Relaxed structures from a DFT study of S on N's site next to S on N's site in BN (F-43m)

They can include metastable forms and reference structures, such as a clean host or a free molecule. Learned potentials proposed many of the starting structures, and made any amorphous part.

A periodic cell (B128N126S2, charge +2), relaxed in HSE06:
256
Lattice="-7.1926 7.1926 7.1926 7.1926 -7.1926 7.1926 7.1926 7.1926 -7.1926" pbc="T T T"
N 6.291 6.306 -4.51
N 4.497 8.095 -4.499
B 5.381 5.427 -3.633
B 8.987 5.396 -3.602
N 6.281 4.533 -2.738
N 4.484 6.307 -2.708
N 2.694 8.095 -2.695
B 5.242 3.731 -1.95
B 9.016 3.599 -1.824
B 3.559 5.427 -1.811
B 7.187 5.447 -1.831
B 5.385 7.209 -1.807
B 3.598 8.995 -1.793
B 1.802 10.792 -1.788
N 0.898 0.901 -0.895
N 2.691 2.698 -0.899
S 6.265 2.695 -0.928
N 9.928 2.689 -0.936
N 0.897 4.492 -0.898
N 4.455 4.533 -0.912
N 8.123 4.573 -0.931
N 2.683 6.306 -0.902
N 6.286 6.31 -0.907
N 4.492 8.097 -0.901
N 2.697 9.891 -0.898
N 0.897 11.685 -0.897
B 9.133 1.665 -0.139
B 0 -0.001 0
B 1.788 1.795 0.005
B 0 3.593 0
B 3.567 3.6 -0.001
B 7.192 3.882 0
B 1.791 5.396 -0.003
B 5.362 5.447 -0.006
B 0 7.192 0
B 3.586 7.206 -0.004
B 1.796 8.992 -0.001
B 0 10.786 0
B 3.596 10.786 0.002
B 1.79 12.579 0.003
B 5.251 1.665 0.138
N 6.248 0.827 0.945
N 2.685 0.892 0.907
N 9.923 0.867 0.889
N 0.897 2.696 0.899
N 4.457 2.689 0.935
S 8.12 2.695 0.928
N -0.897 4.492 0.897
N 2.693 4.495 0.898
N 6.262 4.573 0.93
N 0.899 6.291 0.895
N 4.482 6.31 0.896
N -0.895 8.094 0.898
N 2.696 8.094 0.894
N 0.899 9.888 0.897
N -0.898 11.685 0.897
N 2.691 11.681 0.9
N 0.895 13.483 0.899
B 5.354 -0.062 1.838
B 1.787 -0.006 1.803
B 8.99 -0.022 1.798
B 12.591 0.005 1.788
B -0.001 1.799 1.797
B 3.558 1.786 1.832
B 10.815 1.8 1.801
B -1.788 3.599 1.802
B 1.791 3.592 1.799
B 5.369 3.599 1.824
B 0.003 5.387 1.79
B 3.591 5.396 1.795
B 7.198 5.447 1.83
B -1.788 7.197 1.794
B 1.803 7.187 1.787
B 5.395 7.204 1.798
B 0.005 8.988 1.788
B 3.604 8.99 1.788
B 1.798 10.784 1.791
B -0.003 12.589 1.791
B 7.054 1.665 1.941
B 9.143 3.731 1.95
N 2.689 -0.906 2.701
N 6.283 -0.923 2.716
N 9.885 -0.898 2.692
N 0.894 0.902 2.696
N 4.476 0.884 2.716
N 8.082 0.867 2.73
N -0.898 2.698 2.697
N 2.684 2.694 2.709
N 6.257 2.689 2.735
N 9.935 2.707 2.742
N -2.683 4.502 2.706
N 0.9 4.488 2.691
N 4.491 4.496 2.701
N 8.104 4.533 2.738
N -0.893 6.285 2.687
N 2.701 6.287 2.689
N 6.296 6.31 2.71
N -2.694 8.095 2.695
N 0.907 8.084 2.685
N 4.501 8.091 2.691
N -0.899 9.891 2.691
N 2.709 9.886 2.684
N 0.897 11.687 2.693
B 5.388 -1.815 3.61
B 8.979 -1.799 3.593
B -0.004 0.013 3.586
B 3.582 -0.011 3.611
B 7.18 -0.032 3.63
B 10.783 0.009 3.59
B -1.793 1.803 3.598
B 1.788 1.797 3.604
B 5.36 1.786 3.634
B 8.994 1.8 3.623
B -3.56 3.605 3.633
B 0.002 3.593 3.596
B 3.588 3.591 3.604
B 7.194 3.6 3.625
B -1.787 5.394 3.599
B 1.804 5.377 3.583
B 5.398 5.396 3.602
B -3.59 7.201 3.602
B 0.012 7.161 3.562
B 3.611 7.182 3.582
B -1.802 8.992 3.57
B 1.832 8.978 3.558
B -0.001 10.793 3.567
N 8.09 -4.495 4.495
N 2.701 -2.697 4.491
N 6.292 -2.705 4.501
N 9.876 -2.69 4.486
N 0.896 -0.883 4.482
N 4.491 -0.906 4.503
N 8.085 -0.908 4.506
N -0.901 0.904 4.492
N 2.691 0.899 4.501
N 6.285 0.891 4.507
N -2.683 2.7 4.509
N 0.896 2.696 4.498
N 4.483 2.694 4.508
N 8.091 2.698 4.501
N -4.487 4.502 4.509
N -0.895 4.494 4.497
N 2.7 4.487 4.493
N 6.295 4.495 4.499
N -2.693 6.294 4.5
N 0.909 6.27 4.476
N 4.503 6.287 4.491
N -4.498 8.095 4.498
N -0.889 8.06 4.462
N 2.716 8.076 4.476
N -2.742 9.9 4.45
N 0.935 9.881 4.457
B 0.138 8.857 5.251
B 7.193 -5.393 5.396
B 5.401 -3.601 5.394
B 8.98 -3.593 5.391
B 3.601 -1.796 5.398
B 7.189 -1.806 5.402
B 1.798 0.011 5.395
B 5.389 -0.006 5.405
B 8.98 0.005 5.398
B -0.002 1.802 5.395
B 3.588 1.797 5.404
B 7.187 1.795 5.404
B -1.79 3.595 5.403
B 1.798 3.591 5.394
B 5.394 3.592 5.401
B -3.593 5.394 5.406
B 0.007 5.38 5.388
B 3.609 5.377 5.388
B 7.195 5.396 5.402
B 1.838 7.13 5.354
B -5.399 7.197 5.404
B -1.798 7.171 5.394
B 5.405 7.187 5.389
B -3.623 8.992 5.391
B 3.634 8.978 5.36
N 0.945 8.019 6.248
N 6.295 -4.497 6.293
N 4.499 -2.698 6.295
N 2.71 -0.883 6.296
N 6.293 -0.902 6.297
N 0.898 0.902 6.294
N 4.496 0.902 6.298
N 8.087 0.901 6.294
N -0.896 2.698 6.296
N 2.694 2.696 6.297
N 6.293 2.696 6.295
N -2.696 4.494 6.298
N 0.9 4.492 6.292
N 4.501 4.488 6.292
N -4.506 6.285 6.299
N -0.899 6.284 6.294
N 2.716 6.27 6.284
N 6.297 6.291 6.293
N -2.731 8.06 6.303
N 4.507 8.084 6.285
B 5.404 -5.397 7.188
B 3.625 -3.592 7.194
B 5.402 -1.797 7.195
B 1.83 -1.746 7.198
B 0 0.017 7.192
B 3.606 0.013 7.196
B -1.797 1.802 7.191
B 1.797 1.802 7.194
B 5.396 1.799 7.193
B 0 3.593 7.192
B 3.596 3.593 7.19
B -1.805 5.38 7.199
B 1.804 5.38 7.186
B 5.402 5.387 7.189
B 0 7.146 7.192
B -3.631 7.161 7.205
B 3.63 7.161 7.18
N 6.294 -6.292 8.088
N 4.501 -4.495 8.091
N 2.738 -2.66 8.104
N 0.906 -0.883 8.099
N 4.509 -0.887 8.094
N -0.898 0.902 8.091
N 2.7 0.904 8.093
N -2.695 2.696 8.088
N 0.896 2.698 8.089
N 4.495 2.698 8.09
N -0.901 4.492 8.093
N 2.695 4.494 8.087
N -2.717 6.27 8.101
N 0.898 6.284 8.091
N 4.506 6.285 8.085
B 3.633 -1.765 9.004
B 1.807 0.017 9
B 0.001 1.802 8.99
B 3.594 1.803 8.985
B -1.798 3.591 8.991
B 1.789 3.595 8.982
B 5.391 3.599 8.98
B -3.61 5.377 8.997
B -0.007 5.38 8.997
B 3.593 5.394 8.979
N 2.708 -0.885 9.9
N 0.901 0.904 9.893
N -0.896 2.696 9.887
N 2.683 2.7 9.876
N -2.7 4.487 9.892
N 0.894 4.494 9.888
N 4.486 4.502 9.876
B 1.811 -1.765 10.825
B 0.004 0.013 10.799
B -1.788 1.797 10.781
B 1.793 1.803 10.787
B -3.589 3.591 10.781
B -0.002 3.593 10.789
B 3.559 3.605 10.752
N 0.902 -0.887 11.702
N -0.895 0.902 11.689
N -2.684 2.694 11.676

A periodic cell (B128N126S2), relaxed in HSE06:
256
Lattice="-7.1926 7.1926 7.1926 7.1926 -7.1926 7.1926 7.1926 7.1926 -7.1926" pbc="T T T"
N 8.087 4.543 -4.543
N 6.285 6.319 -4.516
B 5.364 5.449 -3.633
S 8.09 2.694 -2.688
N 6.253 4.572 -2.748
N 4.479 6.316 -2.705
B 5.272 3.718 -1.933
B 3.568 5.42 -1.806
B 7.194 5.432 -1.802
B 5.389 7.205 -1.804
B 3.596 8.995 -1.802
B 9.127 3.726 -1.702
N 2.691 2.7 -0.894
S 6.27 2.681 -0.874
N 9.93 2.711 -0.872
N 4.464 4.525 -0.906
N 8.142 4.574 -0.862
N 2.688 6.302 -0.905
N 6.292 6.302 -0.9
N 4.498 8.093 -0.904
N 2.696 9.887 -0.903
N 4.43 0.894 -0.836
B 1.79 1.797 0.006
B 9.007 1.787 0.005
B 3.569 3.598 0.012
B 1.791 5.393 -0.007
B 5.394 5.411 0
B 3.6 7.195 -0.01
B 1.803 8.991 -0.011
B 7.327 3.723 0.118
B 5.229 1.707 0.182
N 0.895 -0.884 0.884
N 8.099 -0.928 0.94
N 2.677 0.896 0.918
N 9.896 0.896 0.904
N 0.895 2.699 0.901
N 8.125 2.703 0.931
N 2.689 4.498 0.901
N 6.3 4.526 0.93
N 0.901 6.283 0.883
N 4.498 6.294 0.896
N 2.71 8.087 0.881
N 0.903 9.894 0.887
N 6.272 0.869 0.972
N 4.43 2.708 0.98
B 1.787 0.004 1.801
B 5.383 -0.028 1.838
B 8.99 -0.008 1.806
B 12.582 0.016 1.785
B -0.005 1.803 1.799
B 3.551 1.797 1.846
B 7.186 1.79 1.827
B 10.792 1.799 1.801
B -1.797 3.595 1.801
B 1.786 3.598 1.806
B 5.384 3.602 1.831
B 9.018 3.602 1.825
B -0.007 5.385 1.789
B 3.597 5.392 1.798
B 7.2 5.42 1.826
B 1.81 7.171 1.763
B 5.403 7.194 1.797
B 0.006 8.993 1.771
B 3.628 8.988 1.766
B 1.805 10.794 1.774
B -0.004 12.621 1.761
N 0.925 8.06 2.64
N -0.928 9.914 2.641
N 4.501 -2.7 2.7
N 8.091 -2.708 2.707
N 2.695 -0.894 2.7
N 6.292 -0.915 2.717
N 9.889 -0.896 2.7
N 0.891 0.903 2.702
N 4.48 0.895 2.719
N 8.092 0.898 2.705
N 11.686 0.905 2.695
N -0.899 2.697 2.698
N 2.673 2.7 2.722
N 6.29 2.701 2.708
N 9.897 2.695 2.705
N 0.895 4.493 2.696
N 4.495 4.501 2.708
N 8.094 4.499 2.704
N -0.901 6.272 2.669
N 2.704 6.284 2.689
N 6.298 6.302 2.708
N 4.509 8.086 2.689
N 2.743 9.885 2.651
B -0.004 7.16 3.545
B 1.922 8.884 3.468
B -0.102 10.913 3.461
B 7.196 -3.603 3.602
B 1.803 -1.777 3.591
B 5.4 -1.803 3.606
B 8.986 -1.798 3.595
B -0.007 0.013 3.591
B 3.593 0.003 3.608
B 7.191 -0.003 3.602
B 10.779 0.013 3.592
B -1.801 1.804 3.596
B 1.783 1.803 3.61
B 5.389 1.797 3.607
B 8.99 1.8 3.6
B -3.594 3.597 3.599
B -0.009 3.6 3.6
B 3.589 3.598 3.607
B 7.195 3.599 3.603
B -1.827 5.402 3.61
B 1.795 5.389 3.595
B 5.401 5.395 3.604
B -3.582 7.161 3.612
B 3.623 7.169 3.588
B -1.803 8.976 3.553
N -0.915 8.034 4.345
N 8.093 -4.498 4.499
N 6.296 -2.701 4.501
N 9.882 -2.694 4.491
N 2.748 -2.646 4.5
N 0.9 -0.888 4.493
N 4.511 -0.885 4.501
N 8.09 -0.898 4.497
N -0.902 0.902 4.494
N 2.693 0.903 4.502
N 6.296 0.903 4.498
N 9.885 0.905 4.495
N -2.697 2.696 4.495
N 0.892 2.698 4.502
N 4.493 2.699 4.499
N 8.088 2.695 4.495
N -0.904 4.489 4.495
N 2.696 4.494 4.498
N 6.297 4.496 4.497
N 9.874 4.478 4.494
N -2.755 6.233 4.452
N 0.897 6.283 4.49
N 4.508 6.284 4.495
N -4.495 8.088 4.499
N 2.737 8.058 4.48
N -2.727 9.894 4.458
B 7.195 -5.393 5.396
B 5.401 -3.595 5.398
B 8.986 -3.596 5.394
B 3.632 -1.764 5.399
B 7.193 -1.798 5.395
B 1.803 0.012 5.4
B 5.403 0.009 5.397
B 8.985 0.007 5.392
B -0.003 1.803 5.397
B 3.596 1.801 5.398
B 7.193 1.801 5.393
B -1.8 3.598 5.394
B 1.795 3.594 5.399
B 5.396 3.597 5.395
B 8.989 3.595 5.388
B -3.589 5.398 5.367
B -0.011 5.371 5.402
B 3.602 5.385 5.396
B 7.196 5.397 5.393
B -5.391 7.19 5.396
B 1.819 7.155 5.394
B 5.399 7.193 5.393
B -3.614 8.977 5.404
B 3.614 8.989 5.39
B -1.574 7.379 5.654
B -0.31 8.405 5.653
N 8.09 -6.289 6.292
N 6.295 -4.495 6.292
N 4.508 -2.689 6.298
N 8.091 -2.699 6.29
N 2.717 -0.873 6.3
N 6.298 -0.896 6.292
N 0.899 0.902 6.295
N 4.502 0.907 6.293
N 8.091 0.902 6.29
N -0.897 2.694 6.293
N 2.696 2.696 6.292
N 6.295 2.7 6.29
N -2.705 4.482 6.292
N 0.904 4.484 6.298
N 4.497 4.493 6.29
N 8.089 4.495 6.29
N -0.884 6.2 6.35
N -4.508 6.283 6.292
N 2.712 6.274 6.294
N 6.294 6.299 6.288
N 0.957 7.992 6.344
N 4.499 8.091 6.291
B 7.192 -7.183 7.183
B 5.397 -5.392 7.191
B 3.626 -3.589 7.215
B 7.191 -3.597 7.191
B 5.402 -1.794 7.196
B 1.833 -1.743 7.222
B 0.004 0.011 7.197
B 3.608 0.014 7.197
B 7.194 0 7.187
B -1.79 1.8 7.185
B 1.799 1.799 7.194
B 5.396 1.802 7.187
B -3.594 3.595 7.181
B 0 3.59 7.197
B 3.592 3.595 7.186
B 7.192 3.603 7.182
B -5.396 5.395 7.181
B -1.806 5.356 7.2
B 1.797 5.384 7.201
B 5.392 5.401 7.182
B -0.013 7.136 7.224
B -3.631 7.165 7.202
B 3.598 7.189 7.189
N 6.292 -6.286 8.085
N 4.506 -4.497 8.097
N 2.711 -2.687 8.102
N 6.296 -2.703 8.085
N 0.903 -0.877 8.105
N 4.5 -0.896 8.089
N -0.895 0.9 8.091
N 2.697 0.904 8.09
N 6.296 0.901 8.082
N -2.683 2.694 8.078
N 0.899 2.693 8.093
N 4.486 2.701 8.076
N -4.495 4.495 8.085
N -0.899 4.475 8.109
N 2.696 4.491 8.09
N 6.288 4.509 8.073
N -2.706 6.278 8.104
N 4.493 6.299 8.085
B 3.604 -1.794 9.001
B 1.803 0.009 9.001
B 5.396 -0.005 8.986
B 0.004 1.797 8.995
B 3.593 1.794 8.985
B -1.791 3.588 8.993
B 1.794 3.591 8.989
B 5.372 3.609 8.953
B -3.598 5.39 8.992
B 0.002 5.376 9.008
B 3.587 5.401 8.981
N 4.496 -2.712 9.879
N 2.687 -0.898 9.881
N 0.901 0.903 9.896
N 4.487 0.895 9.871
N -0.896 2.691 9.895
N 2.688 2.696 9.88
N 4.481 4.509 9.872
B 1.804 -1.798 10.792
B 0.006 0.005 10.797
B -1.79 1.794 10.788
B 1.802 1.794 10.793
B -3.575 3.6 10.783
B 3.571 3.598 10.761
N 0.9 -0.897 11.69
N -0.897 0.901 11.691
N -2.691 2.697 11.686

A periodic cell (B128N126S2, charge +2), relaxed in DD-r2SCAN (22.4% exact exchange):
256
Lattice="-7.1836 7.1836 7.1836 7.1836 -7.1836 7.1836 7.1836 7.1836 -7.1836" pbc="T T T"
N 8.077 6.284 -6.285
N 6.282 6.3 -4.504
B 5.374 5.422 -3.628
N 6.271 4.529 -2.734
N 4.478 6.301 -2.705
B 5.235 3.728 -1.947
B 3.563 1.799 -1.799
B 9.005 3.596 -1.822
B 3.554 5.422 -1.809
B 7.177 5.442 -1.828
B 5.378 7.202 -1.805
B 3.592 8.986 -1.79
B 1.799 10.78 -1.785
N 0.896 0.901 -0.893
N 2.687 2.696 -0.897
S 6.256 2.694 -0.926
N 9.914 2.686 -0.934
N 0.895 4.488 -0.896
N 4.448 4.529 -0.911
N 8.111 4.569 -0.928
N 2.678 6.3 -0.901
N 6.277 6.304 -0.905
N 4.486 8.088 -0.9
N 2.693 9.88 -0.896
N 0.895 11.672 -0.895
B 9.121 1.665 -0.138
B -0.001 0 0
B 1.785 1.794 0.006
B -0.001 3.59 0
B 3.561 3.598 -0.001
B 7.183 3.879 0
B 1.787 5.391 -0.002
B 5.354 5.442 -0.005
B -0.001 7.184 0
B 3.581 7.198 -0.003
B 1.793 8.982 0
B -0.001 10.774 0
B 3.59 10.774 0.003
B 1.787 12.565 0.004
B 5.244 1.665 0.139
N 6.238 0.827 0.945
N 2.681 0.892 0.907
N 9.91 0.868 0.888
N 0.895 2.694 0.898
N 4.451 2.686 0.935
S 8.109 2.694 0.927
N -0.897 4.488 0.897
N 2.689 4.491 0.897
N 6.254 4.569 0.929
N 0.897 6.284 0.895
N 4.476 6.303 0.896
N -0.895 8.085 0.898
N 2.692 8.086 0.894
N 0.897 9.877 0.897
N -0.897 11.672 0.896
N 2.687 11.667 0.9
B 5.347 -0.061 1.836
B 1.784 -0.004 1.801
B 8.978 -0.021 1.796
B 12.574 0.006 1.786
B -0.002 1.799 1.795
B 3.552 1.785 1.831
B 10.802 1.799 1.8
B -1.786 3.597 1.8
B 1.788 3.589 1.797
B 5.36 3.596 1.823
B 0.003 5.382 1.789
B 3.585 5.391 1.793
B 7.188 5.442 1.829
B -1.787 7.19 1.792
B 1.8 7.179 1.785
B 5.387 7.197 1.796
B 0.004 8.978 1.786
B 3.598 8.98 1.786
B 1.795 10.772 1.789
B -0.004 12.575 1.789
B 7.044 1.665 1.939
B 9.13 3.728 1.948
N 2.685 -0.903 2.699
N 6.274 -0.92 2.714
N 9.871 -0.895 2.689
N 0.892 0.902 2.693
N 4.469 0.884 2.714
N 8.07 0.868 2.727
N 11.674 0.903 2.691
N -0.898 2.696 2.694
N 2.68 2.691 2.706
N 6.248 2.686 2.732
N 9.921 2.706 2.739
N -2.68 4.499 2.704
N 0.898 4.484 2.689
N 4.485 4.491 2.698
N 8.094 4.529 2.735
N -0.893 6.278 2.684
N 2.697 6.28 2.686
N 6.287 6.303 2.707
N -2.692 8.087 2.692
N 0.906 8.075 2.682
N 4.495 8.082 2.688
N -0.899 9.88 2.688
N 2.705 9.875 2.681
N 0.895 11.674 2.69
B 7.18 -3.593 3.593
B 1.791 -1.793 3.587
B 5.38 -1.812 3.606
B 8.967 -1.795 3.589
B -0.005 0.015 3.582
B 3.576 -0.01 3.607
B 7.17 -0.03 3.626
B 10.768 0.01 3.586
B -1.792 1.802 3.594
B 1.785 1.796 3.6
B 5.352 1.785 3.631
B 8.982 1.799 3.62
B -3.556 3.602 3.629
B 0.001 3.59 3.592
B 3.583 3.587 3.6
B 7.184 3.597 3.622
B -1.785 5.389 3.595
B 1.801 5.372 3.579
B 5.39 5.391 3.598
B -3.587 7.194 3.598
B 0.011 7.153 3.558
B 3.605 7.174 3.577
B -1.8 8.983 3.565
B 1.829 8.968 3.554
B -0.002 10.781 3.562
N -2.74 9.89 4.445
N 8.079 -4.487 4.49
N 2.697 -2.692 4.486
N 6.283 -2.7 4.496
N 9.862 -2.685 4.481
N 0.894 -0.88 4.477
N 4.484 -0.903 4.498
N 8.074 -0.905 4.5
N -0.901 0.905 4.487
N 2.686 0.899 4.497
N 6.276 0.892 4.502
N 9.873 0.903 4.492
N -2.681 2.698 4.504
N 0.894 2.694 4.493
N 4.477 2.691 4.503
N 8.08 2.696 4.496
N -4.481 4.499 4.505
N -0.894 4.49 4.492
N 2.696 4.483 4.487
N 6.286 4.491 4.494
N -2.69 6.288 4.495
N 0.907 6.263 4.471
N 4.497 6.28 4.486
N -4.493 8.087 4.493
N -0.888 8.051 4.457
N 2.712 8.067 4.471
N 0.933 9.87 4.452
B 0.137 8.848 5.246
B 1.835 7.123 5.348
B 7.183 -5.385 5.39
B 5.394 -3.595 5.388
B 8.968 -3.587 5.384
B 3.596 -1.793 5.392
B 7.179 -1.802 5.396
B 1.794 0.013 5.389
B 5.381 -0.004 5.399
B 8.968 0.006 5.392
B -0.002 1.801 5.389
B 3.583 1.796 5.398
B 7.177 1.794 5.398
B -1.788 3.592 5.397
B 1.795 3.588 5.388
B 5.386 3.589 5.395
B -3.59 5.389 5.4
B 0.006 5.374 5.382
B 3.604 5.372 5.382
B 7.185 5.391 5.396
B -5.393 7.19 5.398
B -1.797 7.163 5.388
B 5.398 7.179 5.383
B 3.629 8.968 5.354
N 0.943 8.011 6.24
N 6.286 -4.49 6.286
N 4.493 -2.693 6.288
N 2.706 -0.88 6.289
N 6.284 -0.899 6.29
N 0.896 0.902 6.287
N 4.49 0.902 6.291
N 8.076 0.901 6.287
N -0.896 2.696 6.289
N 2.69 2.694 6.289
N 6.285 2.694 6.288
N -2.693 4.49 6.291
N 0.898 4.488 6.285
N 4.494 4.484 6.285
N -4.501 6.278 6.293
N -0.898 6.278 6.287
N 2.712 6.263 6.276
N 6.288 6.284 6.286
N -2.728 8.051 6.297
N 4.501 8.075 6.277
B 5.397 -5.389 7.179
B 3.621 -3.586 7.185
B 5.394 -1.793 7.187
B 1.827 -1.741 7.189
B -0.001 0.019 7.184
B 3.601 0.015 7.188
B -1.796 1.801 7.183
B 1.794 1.801 7.185
B 5.388 1.799 7.185
B -0.001 3.589 7.184
B 3.591 3.59 7.182
B -1.803 5.374 7.191
B 1.801 5.374 7.177
B 5.394 5.382 7.18
B -0.001 7.137 7.184
B -3.627 7.153 7.196
B 3.625 7.153 7.172
N 6.285 -6.282 8.078
N 4.495 -4.488 8.082
N 2.734 -2.655 8.096
N 0.904 -0.88 8.09
N 4.503 -0.884 8.085
N -0.898 0.902 8.081
N 2.696 0.905 8.084
N -2.692 2.694 8.079
N 0.894 2.696 8.079
N 4.489 2.696 8.081
N -0.901 4.488 8.084
N 2.691 4.49 8.077
N -2.714 6.263 8.092
N 0.896 6.278 8.081
N 4.499 6.278 8.076
B 3.628 -1.761 8.993
B 1.804 0.019 8.989
B 0 1.801 8.979
B 3.589 1.802 8.975
B -1.797 3.588 8.98
B 1.786 3.592 8.971
B 5.383 3.597 8.969
B -3.606 5.372 8.987
B -0.008 5.374 8.986
B 3.588 5.389 8.968
N 2.704 -0.882 9.889
N 0.899 0.905 9.881
N -0.896 2.694 9.875
N 2.679 2.698 9.864
N -2.698 4.483 9.881
N 0.892 4.49 9.876
N 4.479 4.499 9.863
B 3.554 3.602 10.739
B 1.808 -1.761 10.813
B 0.003 0.015 10.786
B -1.787 1.796 10.768
B 1.789 1.802 10.774
B -3.585 3.587 10.768
N 0.9 -0.884 11.688
N -0.894 0.902 11.675
N -2.682 2.691 11.662
